crystal; symmetry; theory; E_f [eV per atom]
MgPd5Zn2; I4/mmm; PBEsol; -0.6
TaIrP; Pnma; PBEsol; -0.7